Calculations on gaseous BOCl2 (name: dichlorooxoboron) with PBE0-D3(BJ)//ωB97X-D3(BJ) (remark: not checked against measurements; not a one-electron transition, so may not be a spectrum's first strong band) yield a VIE of 11.98 eV.
Calculations on gaseous GaCl2(AsH3) (name: (arsine)dichlorogallium) with r²SCAN-D4//ωB97X-D3(BJ) (remark: not checked against measurements) yield a VIE of 8.07 eV, an ionization energy (adiabatic) of 6.87 eV, a vertical electron affinity of 1.73 eV, an EA (adiabatic) of 2.70 eV and a vertical detachment energy of the anion of 3.53 eV.
Calculations on gaseous SFBr (name: bromofluorosulfur) with CCSD(T)//ωB97X-D3(BJ) (remark: not checked against measurements) yield a VIE of 9.65 eV, a vertical electron affinity of 0.23 eV, an EA (adiabatic) of 1.89 eV and a vertical detachment energy of the anion of 3.60 eV.
Calculations on gaseous GaBr (name: gallium monobromide) with PBE0-D3(BJ)//ωB97X-D3(BJ) yield a VIE of 9.55 eV.
Calculations on gaseous WCl3(NH2) (name: amidotrichlorotungsten) with ωB97M-V//ωB97X-D3(BJ) (remark: not checked against measurements) yield a VIE of 7.88 eV, an ionization energy (adiabatic) of 7.47 eV, a vertical electron affinity of 1.16 eV, an EA (adiabatic) of 2.01 eV and a vertical detachment energy of the anion of 2.83 eV.
Calculations on gaseous Ru(C6H6)2 (name: bis(benzene)ruthenium) with B2GP-PLYP-D3(BJ)//ωB97X-D3(BJ) (remark: not checked against measurements) yield a VIE of 6.62 eV and an ionization energy (adiabatic) of 5.69 eV.
With ωB97M-V//ωB97X-D3(BJ), we obtain for gaseous MgH(iPr) (name: hydrido(isopropyl)magnesium) (remark: not checked against measurements) a VIE of 8.22 eV, an ionization energy (adiabatic) of 7.55 eV, an EA (adiabatic) of 0.07 eV and a vertical detachment energy of the anion of 0.51 eV.
With r²SCAN-D4//ωB97X-D3(BJ), we obtain for gaseous AlH2(iBu) (name: dihydrido(isobutyl)aluminium) (remark: this method's mean absolute error is over its lab check's limit) a VIE of 9.27 eV.
With B2GP-PLYP-D3(BJ)//ωB97X-D3(BJ), we obtain for gaseous RhH(PF3)4 (name: hydridotetrakis(trifluorophosphine)rhodium) (remark: not checked against measurements) a VIE of 9.74 eV, an ionization energy (adiabatic) of 8.51 eV, an EA (adiabatic) of 1.02 eV and a vertical detachment energy of the anion of 2.60 eV.
With r²SCAN-D4//ωB97X-D3(BJ), we obtain for gaseous Mo(CO) (name: carbonylmolybdenum) a VIE of 6.89 eV and an ionization energy (adiabatic) of 6.64 eV.
With r²SCAN-D4//ωB97X-D3(BJ), we obtain for gaseous WCp(CO)(NO) (name: carbonyl(cyclopentadienyl)(nitrosyl)tungsten) (remark: not checked against measurements; the double hybrid and the other functionals disagree; a ground state's spin is unsure) a VIE of 7.18 eV and an ionization energy (adiabatic) of 7.10 eV.
Calculations on gaseous MgCl(SMe) (name: chloro(methanethiolato)magnesium) with ωB97M-V//ωB97X-D3(BJ) (remark: not checked against measurements) yield a VIE of 9.06 eV, an ionization energy (adiabatic) of 8.80 eV, a vertical electron affinity of 0.22 eV, an EA (adiabatic) of 0.87 eV and a vertical detachment energy of the anion of 1.53 eV.